Computed values

## Sr2MnTiO6 (space group No. 225)
r²SCAN+U results
remark: without LO-TO splitting
highest optical phonon frequency at Γ: 817 cm^-1

## Sr2AlTaO6 (space group P4/mmm)
r²SCAN results
remark: has imaginary modes; without LO-TO splitting
highest optical phonon frequency at Γ: 783 cm^-1

## Tm(OH)2Cl (space group No. 62)
r²SCAN+rVV10 results
remark: without LO-TO splitting
highest optical phonon frequency at Γ: 3707 cm^-1

## Sr3Fe2ZrO9 (space group No. 164)
r²SCAN+U results
remark: has imaginary modes; without LO-TO splitting
highest optical phonon frequency at Γ: 813 cm^-1

## Pb2ZnF6 (space group No. 138)
r²SCAN results
remark: has imaginary modes; without LO-TO splitting
highest optical phonon frequency at Γ: 510 cm^-1

## BaZn2Ti2O7 (space group Imm2)
r²SCAN results
remark: without LO-TO splitting
highest optical phonon frequency at Γ: 739 cm^-1

## La2MgIrO6 (space group No. 148)
PBEsol+U results
remark: without LO-TO splitting
highest optical phonon frequency at Γ: 709 cm^-1

## Ag3CuS2 (space group P1)
r²SCAN results
remark: has imaginary modes; without LO-TO splitting
highest optical phonon frequency at Γ: 400 cm^-1